Computed values

## Mo4Sb2O17 [P-1]
r2SCAN results
shear modulus: 59 GPa
Young modulus: 133 GPa

## GaAsO4 [I-4]
HSE06 results
calculated band-gap energy: 5.7 eV

## Zn16AuGe8Si8As31 [P1]
r2SCANh results
calculated band gap in the presence of spin-orbit coupling: 0.88 eV
ρ: 5.15 g cm⁻³
decomposition energy ΔEd (compound minus competing phases): 35 meV atom⁻¹

## Na3Ga3As4O12 [I-43d]
HSE06 results
calculated band-gap energy: 5.5 eV

## (001)-oriented Zn3Ir3Ni2 surface [Amm2]
r2SCAN results
H2O adsorption energy (r2SCAN): -0.58 eV

## FeMnYO4 [P4122]
r2SCAN results
B0: 152 GPa

## Ca15GeSe6S10 [Im-3m], substitutional phosphorus impurity at the sulfur site (P_{S})
the study of a defect (r2SCAN+rVV10, against HSE06's band edges, with one trapped carrier's self-interaction removed) results
defect formation energy (DFE) with EF at the center of the band gap, under defect-favoring growth conditions: 2.15 eV

## CuPt2Mg [P4/mmm]
r2SCAN results
magnetization M: 0.0 μB/atom